Computed values

Crystal & Space group & Theory & Polarization-averaged long-wavelength refractive index & Extraordinary minus ordinary refractive index \\
\hline
ScAl$_5$N$_6$ & P31m, no. 157 & PBEsol & 2.245 & 0.046 \\